Computed values

Task: estimate the r2SCAN on HSE06 geometries result for the complex formed by a substitutional Mg impurity at the Si site and a missing C atom in 4H-SiC [No. 186] (4H polytype, charge +1, spin 1/2, on the hexagonal site of Si and the quasi-cubic site of C, about C1 symmetry, nucleus: Si with 4 C at 1.86 to 1.89 Å, 1.86 Å from the atom with the most spin) (remark: the isotropic part lacks core polarization).
Answer: isotropic ²⁹Si hyperfine coupling a 24.2 MHz and axial ²⁹Si hyperfine coupling b (A∥ = a + 2b) -0.37 MHz

Q: What does PBEsol on HSE06 geometries give for a Mo interstitial defect in Si (charge +1, spin 1/2, about C3v symmetry, nucleus: Si with 4 Si at 2.34 to 2.39 Å and 1 Mo at 2.49 Å, 2.49 Å from the atom with the most spin) (remark: sensitive to the k-mesh; rough, as it's sensitive to the k-mesh; the isotropic part lacks core polarization)?
A: The isotropic ²⁹Si hyperfine coupling a is 4.69 MHz and the axial ²⁹Si hyperfine coupling b (A∥ = a + 2b) is -1.07 MHz.

Task: estimate the DD-PBE0 on HSE06 geometries result for a Si-on-N antisite defect in beta-Si3N4 [No. 176] (charge +2, spin 1/2, on the N site with 3 Si at a mean 1.73 Å, about C1 symmetry, nucleus: Si with 3 N at 1.68 to 1.70 Å and 1 Si at 2.33 Å, 2.33 Å from the atom with the most spin) (remark: the isotropic part lacks core polarization).
Answer: isotropic ²⁹Si hyperfine coupling a -69.1 MHz and axial ²⁹Si hyperfine coupling b (A∥ = a + 2b) -19.5 MHz